First-principles data

Crystal & Space group & Functional & Result \\
\hline
tetragonal MnCoSi$_2$ & P4/mmm & r2SCAN + SOC & magnetocrystalline anisotropy constant 0.026 MJ/m³; magnetocrystalline anisotropy energy 0.0066 meV per magnetic atom \\
orthorhombic Zr$_4$RuPd & Cmmm & DFT-r2SCAN & number of interstitial electrons per formula unit 0.35 \\